{"formula": "cobalt grain-boundary diffusion along the CSL Σ5 (310)[001] symmetric tilt boundary in face-centred cubic copper", "xc": "GGA-PBEsol", "remark": "the same calculation in r2SCAN missed its lab check", "migration barrier of the Co_Cu–V_Cu complex in the [001] direction [eV]": 0.67, "migration barrier of the Co_Cu–V_Cu complex in the [1-30] direction [eV]": 0.83, "migration energy of the Co interstitial or interstitialcy along [001] [eV]": 0.52, "migration energy of the Co interstitial or interstitialcy along [1-30] [eV]": 1.00}